DFT results

compound  space group  system  method  remark  result
wurtzite AlN  P63mc  Li on Al's site next to S on N's site, charge 0, spin 1/2, about Cs symmetry  DFT-HSE06  -  combined contribution of all aluminum atoms to the net spin magnetisation 0.01 electrons; combined contribution of all lithium atoms to the net spin magnetisation 0.03 electrons; combined contribution of all nitrogen atoms to the net spin magnetisation 0.93 electrons; combined contribution of all sulfur atoms to the net spin magnetisation 0.04 electrons
sinoite (disilicon dinitride oxide)  -  Al on the Si site complexed with B on the Si site (AlSi–BSi), charge 0, spin 1, about C1 symmetry  DD-PBE0 on HSE06 geometries  -  combined contribution of all aluminum atoms to the net spin magnetisation 0.00 electrons; combined contribution of all boron atoms to the net spin magnetisation -0.02 electrons; combined contribution of all nitrogen atoms to the net spin magnetisation 1.89 electrons; combined contribution of all oxygen atoms to the net spin magnetisation 0.13 electrons; combined contribution of all silicon atoms to the net spin magnetisation 0.00 electrons
magnesium monoxide  -  Al on the Mg site complexed with N on the O site (AlMg–NO), charge +1, spin 1/2, about C2v symmetry  r2SCAN on HSE06 geometries  -  combined contribution of all aluminum atoms to the net spin magnetisation -0.01 electrons; combined contribution of all magnesium atoms to the net spin magnetisation 0.05 electrons; combined contribution of all nitrogen atoms to the net spin magnetisation 0.76 electrons; combined contribution of all oxygen atoms to the net spin magnetisation 0.20 electrons
hafnium zirconate  Pc  Al on the Hf site complexed with Ti on the Hf site (AlHf–TiHf), polar orthorhombic phase, Hf and Zr in alternate (001) planes, charge -2, spin 1/2, about C1 symmetry  r2SCAN on HSE06 geometries  -  combined contribution of all aluminum atoms to the net spin magnetisation 0.00 electrons; combined contribution of all hafnium atoms to the net spin magnetisation 0.01 electrons; combined contribution of all oxygen atoms to the net spin magnetisation 0.08 electrons; combined contribution of all titanium atoms to the net spin magnetisation 0.87 electrons; combined contribution of all zirconium atoms to the net spin magnetisation 0.04 electrons
theta-aluminium oxide  -  N on the O site complexed with an O monovacancy (NO–VO), charge 0, spin 1/2, on the O site with 3 Al at a mean 1.83 Å and the O site with 4 Al at a mean 1.93 Å, about Cs symmetry  DFT-HSE06  this charge is never the stable one  combined contribution of all aluminum atoms to the net spin magnetisation 0.69 electrons; combined contribution of all nitrogen atoms to the net spin magnetisation 0.04 electrons; combined contribution of all oxygen atoms to the net spin magnetisation 0.27 electrons
rutile germanium oxide  P42/mnm  Al on the Ge site complexed with Ga on the Ge site (AlGe–GaGe), charge -1, spin 1/2, about Cs symmetry  DFT-HSE06  -  combined contribution of all aluminum atoms to the net spin magnetisation -0.01 electrons; combined contribution of all gallium atoms to the net spin magnetisation -0.01 electrons; combined contribution of all germanium atoms to the net spin magnetisation -0.01 electrons; combined contribution of all oxygen atoms to the net spin magnetisation 1.03 electrons
hexagonal lanthanum(III) oxide  P-3m1  Al on the La site complexed with Zr on the La site (AlLa–ZrLa), charge 0, spin 1/2, about Cs symmetry  PBEsol on HSE06 geometries  this charge is never the stable one  combined contribution of all aluminum atoms to the net spin magnetisation 0.01 electrons; combined contribution of all lanthanum atoms to the net spin magnetisation 0.24 electrons; combined contribution of all oxygen atoms to the net spin magnetisation 0.36 electrons; combined contribution of all zirconium atoms to the net spin magnetisation 0.39 electrons
gallium mononitride  -  Al on the Ga site complexed with B on the Ga site (AlGa–BGa), charge +1, spin 1/2, about Cs symmetry  DFT-HSE06  -  combined contribution of all aluminum atoms to the net spin magnetisation 0.00 electrons; combined contribution of all boron atoms to the net spin magnetisation 0.00 electrons; combined contribution of all gallium atoms to the net spin magnetisation -0.01 electrons; combined contribution of all nitrogen atoms to the net spin magnetisation 1.01 electrons